Simulation summary

| Formula | System | Functional | Remark | EB(Ru 3d5/2) (EF = 0, calibrated to one experimental line) [eV] | XPS chemical shift of Ru 3d5/2 from the substrate component [eV] |
|---|---|---|---|---|---|
| Ru(0001), with a full layer of H in fcc hollows | surface Ru atom (bonded to 3 H and 9 Ru, and to Si of the adsorbate; 0.2 Å above the adsorbate-free surface's top heavy atom) beside intact adsorbed SiCl2, coverage 0.99 per nm² | RPBE ΔSCF on r2SCAN+rVV10 geometries | its lab check passed, but had no case like this; a bond of the surface opens | 280.01 | 0.02 |